First-principles data

harmonic transition-state theory on r²SCAN+rVV10//rev-vdW-DF2 predicts that the reaction CH3C(C)C* → CH2C(C)C* + H* on Ru(10-15) (remark: the same calculation in rev-vdW-DF2 missed its lab check on barriers) has a log₁₀ of the forward rate constant k_f (s⁻¹) at 200 °C of 8.4, a log₁₀ of the forward rate constant k_f (s⁻¹) at 300 °C of 9.1, a log₁₀ of the forward rate constant k_f (s⁻¹) at 400 °C of 9.6 and a common logarithm of the rate constant of the back reaction in s⁻¹ per site, at 300 °C and unit coverages of 6.1.
harmonic transition-state theory on RPBE//rev-vdW-DF2 gives the conversion of adsorbed MoF2 and adsorbed hydrogen into adsorbed MoF and adsorbed HF on Mo(110) (remark: a lower path, on which other bonds change too, may exist) a log₁₀(k_1/s⁻¹), forward step, per site with θ = 1 for each adsorbed reactant, T = 200 °C of -7.2, a log₁₀(k_1/s⁻¹), forward step, per site with θ = 1 for each adsorbed reactant, T = 300 °C of -3.4, a log₁₀(k_1/s⁻¹), forward step, per site with θ = 1 for each adsorbed reactant, T = 400 °C of -0.8 and a common logarithm of the rate constant of the back reaction in s⁻¹ per site, at 300 °C and unit coverages of 8.6.